DFT results

LDA predicts that Hf4Fe3Ir (space group P4/mmm) has a stiffness matrix element C13 of 175.7 GPa, a stiffness matrix element C33 of 282.5 GPa, a stiffness matrix element C44 of 64.14 GPa, a Γ-point frequency of the computational cell's topmost phonon branch of 227.7 cm^-1, a max. atomic spin moment m_s of 0.418 μB and an E_MCA (positive: easy axis, negative: easy plane) of 0.001 meV/atom.